At the PBE0-D3(BJ)//ωB97X-D3(BJ) level, the gas-phase dissociation HfCp(OMe) → Hf(OMe) + Cp (remark: not checked against measurements) shows a bond dissociation energy at 0 K of 4.29 eV. At the r²SCAN-D4//ωB97X-D3(BJ) level, cleavage of the GaCl–I bond in gas-phase GaClI (remark: not checked against measurements) shows a bond dissociation energy at 0 K of 1.12 eV. According to r²SCAN-D4//ωB97X-D3(BJ), the gas-phase dissociation AsCl2(SMe) → AsCl2 + SMe (remark: not checked against measurements) has a bond dissociation energy at 0 K of 2.42 eV. According to PBE0-D3(BJ)//ωB97X-D3(BJ), the gas-phase dissociation SnH3Ph → SnH2Ph + H (remark: not checked against measurements) has a bond dissociation energy at 0 K of 3.05 eV.